First-principles data

We ran PET-OMat-S (machine-learned potential) on orthorhombic Sc4SiSe3 (Cmmm) and found that its lowest q = 0 optical phonon frequency ν_opt (minus sign if imaginary) is 97.25 cm-1. We ran r2SCAN on monoclinic Pt5Ge (C2/m) and found that its formation energy per atom is -0.20 eV/atom. When cubic PbZnNaSb (F-43m) is calculated with HSE06 (remark: doubtful: it includes the strain energy of another functional's geometry), the formation energy per atom is -0.02 eV/atom. When orthorhombic NaCs3Te4 (Immm) (-1.6% uniaxial deformation along [001]) is calculated with HSE06, the unit-cell edge length a is 5.908 angstrom, the unit-cell parameter b is 6.621 angstrom, the unit-cell parameter c is 20.27 angstrom, the crystal density is 3.904 g cm⁻³, the mean nearest-neighbour (NN) spacing is 3.248 angstrom and the distance from cesium to the closest atom in its first coordination shell is 3.861 angstrom. When monoclinic Ta2P3 (C2/m) is calculated with HSE06, the average volume per atom is 17.3 Å3/atom. We ran PBEsol on orthorhombic AlAgY (Pnma) and found that its bulk modulus is 85 GPa. When tetragonal PdCo2Os4Mn (I4/mmm) is calculated with r2SCAN (remark: doubtful: it relaxed to a cell whose proportions differ from the given one's by over 8%), the average volume per atom is 13.4 Å3/atom. When orthorhombic Ga2CuTe4 (Aem2) is calculated with TM, the theoretical band gap is 0.00 eV.